First-principles data

Au5Sn4 (I4/m), (110) surface, 14.4 Å film by DFT (PBEsol) => density of electronic states g(E) within roughly 0.2 eV on either side of the Fermi level 0.418 states/eV per atom
MgV2O4 (I41/amd), Mn substituting for V, 1 in 8 by r2SCAN+rVV10 (remark: not the ground state) => density of electronic states g(E) within roughly 0.4 eV on either side of the Fermi level 0.289 states/eV per atom, spin polarisation near the Fermi level 99.62 %, net μ<sub>spin</sub> per cell 18 μ_B, max. atomic spin moment m<sub>s</sub> 3.822 μ_B
hexagonal CoTi<sub>6</sub>S<sub>2</sub> (P-62m) by MACE-MPA-0 (machine-learned potential) (remark: without LO-TO splitting) => highest-frequency Γ mode without LO–TO splitting 263 cm-1
tetragonal InZn<sub>2</sub>Rh<sub>4</sub>Mg (P4/mmm), substitutional cadmium impurity at the magnesium site (Cd<sub>Mg</sub>), substituted fraction x = 1/4 by hybrid DFT (HSE06) => energy of substitution 1.07 eV
rhombohedral Sn<sub>2</sub>Zn<sub>2</sub>LaMg<sub>2</sub> (R-3m), (11-20) face, slab thickness = 4.7 Å by DFT (r2SCAN) => specific surface energy 0.67 J/m²
tetragonal Ga<sub>4</sub>La<sub>9</sub> (I4/m), (101) face, slab thickness = 9.3 Å by BEEF-vdW => E<sub>vac</sub> − E<sub>F</sub> 2.77 eV
orthorhombic IrRuLa<sub>4</sub> (Cmmm), (100) face, slab thickness = 18.8 Å by DFT (LDA) => computed bandgap 0.00 eV
monoclinic La<sub>6</sub>P<sub>3</sub>As<sub>2</sub>Bi (C2/m), neutral interstitial bismuth (Bi<sub>i</sub>), 36-atom host supercell, chemical potentials taken from the elemental phases by DFT (PBEsol) => formation energy 2.42 eV